Calculated properties

We ran r²SCAN+rVV10 on rhombohedral CaRb6Cl8 [#148] and found that its mean Bader charge (Rb) is 0.86 e, its mean Bader charge (Ca) is 1.59 e and its mean Bader charge (Cl) is -0.84 e.
We ran r2SCAN on Co5Pd [Cmmm] and found that its mean Bader charge (Co) is 0.12 e and its mean Bader charge (Pd) is -0.60 e.
We ran r2SCAN on orthorhombic AlTa5 [#65] and found that its mean Bader charge (Ta) is -0.01 e and its mean Bader charge (Al) is 0.04 e.
We ran r2SCAN on tetragonal ZnCuTi [#129] and found that its mean Bader charge (Cu) is -0.70 e and its mean Bader charge (Zn) is 0.05 e.
We ran r²SCAN+rVV10 on Ba2Cu2As3 [Cmcm] and found that its mean Bader charge (Ba) is 1.32 e, its mean Bader charge (Cu) is 0.00 e and its mean Bader charge (As) is -0.88 e.
We ran r²SCAN+rVV10 on monoclinic Pu2ScTl3Te6 [#12] and found that its mean Bader charge (Tl) is 0.48 e, its mean Bader charge (Sc) is 1.70 e, its mean Bader charge (Pu) is 1.57 e and its mean Bader charge (Te) is -1.05 e.
We ran r²SCAN+rVV10 on monoclinic Er2OBr3 [#12] and found that its mean Bader charge (Er) is 1.88 e, its mean Bader charge (O) is -1.46 e and its mean Bader charge (Br) is -0.72 e.
When tetragonal Ga2InRuBa [#123] is calculated with r2SCAN, the mean Bader charge (Ba) is 1.10 e, the mean Bader charge (Ru) is -1.02 e, the mean Bader charge (In) is -0.02 e and the mean Bader charge (Ga) is -0.03 e.
We ran r2SCAN on orthorhombic Zn6ZrHf5 [#71] and found that its mean Bader charge (Hf) is 1.06 e, its mean Bader charge (Zr) is 1.10 e and its mean Bader charge (Zn) is -1.07 e.
We ran r2SCAN on rhombohedral silver hexafluorotantalate [#148] and found that its mean Bader charge (Ag) is 0.87 e, its mean Bader charge (Ta) is 3.29 e and its mean Bader charge (F) is -0.69 e.
When Sc3Au4Zn2In2 [P-3m1] is calculated with r2SCAN, the mean Bader charge (Sc) is 1.63 e, the mean Bader charge (Au) is -1.43 e, the mean Bader charge (Zn) is 0.00 e and the mean Bader charge (In) is 0.43 e.
We ran r²SCAN+rVV10 on orthorhombic Rb2As3 [#69] and found that its mean Bader charge (Rb) is 0.77 e and its mean Bader charge (As) is -0.51 e.